Calculated properties

[DFT-r2SCAN] Zn2SiGeN4 in Pc (remark: doubtful: it includes the strain energy of another functional's geometry): enthalpy of mixing ΔH_mix from the Pna21 end members ZnGeN2 and ZnSiN2 = 2.957 meV/atom
[DFT (LDA)] Zn4Si3GeN8 in P1: enthalpy of mixing ΔH_mix from the Pna21 end members ZnGeN2 and ZnSiN2 = 3.557 meV/atom